{"compound": "GeSn2N4", "space_group": "I-42d", "system": "at 16 GPa", "method": "DFT-PBE", "change in volume [%]": -14.25}
{"compound": "Co₂Cu", "space_group": "I4/mcm, No. 140", "system": "at 9 gigapascals", "method": "DFT-PBE", "change in volume [%]": -4.828}
{"compound": "InBPSb", "space_group": "R3m", "system": "at 1.5 GPa", "method": "DFT-PBEsol", "change in volume [%]": -1.860}
{"compound": "InTaO₂", "space_group": "R-3m, No. 166", "system": "at 5 gigapascals", "method": "DFT-PBEsol", "change in volume [%]": -10.47}
{"compound": "HfMoS₅", "space_group": "I4mm, No. 107", "system": "at 3 gigapascals", "method": "DFT-PBE", "change in volume [%]": -6.108}
{"compound": "Sr₂CeSnO₆", "space_group": "P4/mmm, No. 123", "system": "at 6 gigapascals", "method": "DFT-PBEsol", "change in volume [%]": -3.905}
{"compound": "Y2InGaO6", "space_group": "P-6m2", "system": "at 4 GPa", "method": "DFT-PBEsol", "change in volume [%]": -2.296}
{"compound": "Ga₂AsBi", "space_group": "P-4m2, No. 115", "system": "at 1.5 gigapascals", "method": "DFT-r2SCAN", "change in volume [%]": -2.588}
{"compound": "CdZnSe2", "space_group": "P3m1", "system": "at 2 GPa", "method": "DFT-PBEsol", "change in volume [%]": -3.246}
{"compound": "GaAl2BN4", "space_group": "P-6m2", "system": "at 4 GPa", "method": "PBE+D3(BJ)", "change in volume [%]": -8.989}
{"compound": "GeSb₂S₂Te₂", "space_group": "R3m, No. 160", "system": "at 6 gigapascals", "method": "rev-vdW-DF2", "change in volume [%]": -10.24}
{"compound": "HfMoN₂", "space_group": "P-6m2, No. 187", "system": "at 3 gigapascals", "method": "DFT-PBEsol", "change in volume [%]": -0.936}
{"compound": "Ta3WC4", "space_group": "R-3m", "system": "at 10 GPa", "method": "DFT-PBEsol", "change in volume [%]": -2.619}
{"compound": "SrNbO₂Se", "space_group": "P4/mmm, No. 123", "system": "at 5 gigapascals", "method": "DFT (LDA)", "change in volume [%]": -3.546}
{"compound": "rutile NbO₂", "space_group": "P4₂/mnm, No. 136", "system": "at 2 gigapascals", "method": "DFT-r2SCAN", "change in volume [%]": -0.775}
{"compound": "Sn₄ZnSe₅", "space_group": "I4/mmm, No. 139", "system": "at 3 gigapascals", "method": "DFT-r2SCAN", "change in volume [%]": -7.398}
{"compound": "Al8AsP3Sb4", "space_group": "R3m", "system": "at 3 GPa", "method": "DFT-PBEsol", "change in volume [%]": -4.171}
{"compound": "SnGeO₄", "space_group": "P321, No. 150", "system": "at 2 gigapascals", "method": "DFT-r2SCAN", "change in volume [%]": -5.157}
{"compound": "NiAs-type CrSb", "system": "at 7.5 gigapascals", "method": "DFT (LDA)", "change in volume [%]": -5.845}
{"compound": "CaSc₂Sn₂", "space_group": "P4mm, No. 99", "system": "at 2 gigapascals", "method": "DFT-PBEsol", "change in volume [%]": -5.912}
{"compound": "CrTaS4", "space_group": "P-6m2", "system": "at 2 GPa", "method": "rev-vdW-DF2", "change in volume [%]": -3.796}
{"compound": "ScAl₄BN₆", "space_group": "P3m1, No. 156", "system": "at 4.5 gigapascals", "method": "DFT-PBEsol", "change in volume [%]": -2.195}
{"compound": "KAuSeO₆", "space_group": "P312, No. 149", "system": "at 12 gigapascals", "method": "DFT-PBE", "change in volume [%]": -16.24}
{"compound": "LaNbSe₄", "space_group": "P-4m2, No. 115", "system": "at 3 gigapascals", "method": "DFT-PBEsol", "change in volume [%]": -3.717}
{"compound": "La₂ScAlO₆", "space_group": "P4/mmm, No. 123", "system": "at 5 gigapascals", "method": "DFT-r2SCAN", "change in volume [%]": -2.488}
{"compound": "MgS", "space_group": "P63mc", "system": "at 3 GPa", "method": "DFT-PBEsol", "change in volume [%]": -4.564}
{"compound": "ZnSnS₂", "space_group": "P-6m2, No. 187", "system": "at 1.5 gigapascals", "method": "rev-vdW-DF2", "change in volume [%]": -6.470}
{"compound": "Pt₆GeSi₂", "space_group": "P31m, No. 157", "system": "at 2 gigapascals", "method": "DFT-PBEsol", "change in volume [%]": -1.075}
{"compound": "MnVAsP", "space_group": "P3m1, No. 156", "system": "at 3 gigapascals", "method": "DFT-PBEsol", "change in volume [%]": -2.087}
{"compound": "ZnHgSSe", "space_group": "P3m1, No. 156", "system": "at 1.5 gigapascals", "method": "DFT-r2SCAN", "change in volume [%]": -2.328}
{"compound": "SrCuHfO₄", "space_group": "I4mm, No. 107", "system": "at 2.5 gigapascals", "method": "DFT-PBEsol", "change in volume [%]": -1.591}
{"compound": "InGa₃Se₃S", "space_group": "P3m1, No. 156", "system": "at 2 gigapascals", "method": "PBE+D3(BJ)", "change in volume [%]": -5.442}